DFT-HSE06 gives Rh on C's site in C [Fd-3m] (charge 0, spin 1/2, about C3v symmetry, nucleus: C with 4 C at 1.48 to 1.55 Å, 4.34 Å from the atom with the most spin, mean of 3 alike) a carbon-13 contact hyperfine coupling of 11.1 MHz, a ¹³C anisotropic hyperfine parameter b (A∥ = a + 2b) of 1.57 MHz, a Voronoi spin population of the atom of 0.017 electrons, a spin-up minus spin-down s occupation in the atom's PAW sphere of 0.002 electrons and a PAW-sphere p spin population of the atom of 0.005 electrons.
DD-PBE0 on HSE06 geometries predicts that Si-site Au in 4H-carborundum (4H polytype, charge +1, spin 1, on the hexagonal site of Si, about Cs symmetry, nucleus: C with 4 Si at 1.88 to 1.89 Å, 6.38 Å from the atom with the most spin, mean of 3 alike) (remark: the ground state is unsure) has a carbon-13 contact hyperfine coupling of 6.48 MHz, a ¹³C anisotropic hyperfine parameter b (A∥ = a + 2b) of 2.02 MHz and a Voronoi spin population of the atom of 0.036 electrons.